DFT results

When MgO2Zn (space group P-4m2, no. 115) (biaxial ε∥ = -1.6%, (100) plane) is calculated with PBE, the volume per atom is 12.0 Å³/atom.